Q: What does r2SCAN ΔSCF on r2SCAN+rVV10 geometries give for a surface Al atom (bonded to 6 O; 1.7 Å below the adsorbate-free surface's top heavy atom) beside reacted HBr (split into Br (on Al) and H (on O)) on α-Al2O3(1-102) after hydroxylation, with 4.1 OH/nm² in terminal and 4.1 OH/nm² in bridging positions (coverage 0.82 per nm²) (remark: its lab check passed, but had no case like this; other products may be lower)?
A: The Al 2p3/2 binding energy shift relative to the substrate peak is 0.29 eV, the initial-state term of ΔE_B(Al 2p3/2) relative to the substrate line is 0.05 eV and the Al 2p3/2 XPS shift due to final-state effects, measured from the substrate's own peak is 0.24 eV.

Task: estimate the r2SCAN ΔSCF on r2SCAN+rVV10 geometries result for a surface Al atom (bonded to 3 N, and to N of the adsorbate; 0.1 Å below the adsorbate-free surface's top heavy atom; one of 2 alike) beside intact adsorbed N2H4 on bare AlN(10-10) (coverage 1.08 per nm²) (remark: its lab check passed, but had no case like this).
Answer: Al 2p3/2 binding energy shift relative to the substrate peak 0.48 eV, initial-state term of ΔE_B(Al 2p3/2) relative to the substrate line 0.29 eV and Al 2p3/2 XPS shift due to final-state effects, measured from the substrate's own peak 0.19 eV